1. gas-phase silyl-transfer reaction Ta((CH$_3$)$_3$CN)(N(CH$_3$)$_2$)3 + SiH$_2$Cl$_2$ ⟶ Ta((CH$_3$)$_3$CN)(N(CH$_3$)$_2$)2(SiHCl$_2$) + HN(CH$_3$)$_2$: ωB97X-D3(BJ) Ta-Si distance (new bond in the first product) 2.59 Å, Ta-Si Mayer bond order (new bond in the first product) 0.85, Hirshfeld charge on the Ta in the first product 0.55 e, H-N distance (new bond in the second product) 1.01 Å, H-N Mayer bond order (new bond in the second product) 0.98